DFT (PBEsol) run on Pt4Ni3Sn in I4/mmm, (100) surface, 7.8 Å film finished: workfunction = 5.14 eV
r2SCAN meta-GGA run on (110)-oriented LaMg5Sr4 surface in P4/mmm, 11.5 Å film finished: workfunction = 2.81 eV
v2-sregTM run on SiBiTe3, Sn substituting for Bi in a sheet, 25% Sn finished: workfunction = 4.95 eV
optPBE-vdW run on (010)-oriented Co2Sc7Se2 surface in Imm2, 13.8 Å film finished: workfunction = 3.91 eV
HISS run on (001)-oriented YPo surface in Fm-3m, 15.6 Å film finished: workfunction = 3.29 eV
BEEF-vdW run on (100)-oriented NiBaGe surface in P4/nmm, 10.3 Å film finished: workfunction = 2.99 eV
HSE12s run on (11-20)-oriented Fe5Si surface in P-3m1, 3.9 Å film (remark: doubtful) finished: workfunction = 4.47 eV
r²SCAN+SOC run on (10-10)-oriented TiPo surface in P63/mmc, 6.4 Å film finished: workfunction = 3.84 eV